Within DFT (r2SCAN), the Pd_W defect in WC (P6̄m2, #187) is found to have a partial charge on palladium from Bader analysis of 0.18 e, a μ(Pd) of 0 μB, a V_rel of 0.8 Å³, a shortest palladium-carbon distance of 2.29 Å and a shortest palladium-tungsten distance of 2.82 Å. Pd on W's site in amorphous W64B20N16 (mean over sites) was studied in DFT (r2SCAN) (remark: a learned potential made the glass), where its Bader partial charge of palladium equals -0.41 e, its Bader atomic volume of Pd equals 15.1 Å³, its magnetic moment per Pd atom equals 0 μB and its d_min(Pd–X), X = any neighbouring atom equals 2.23 Å.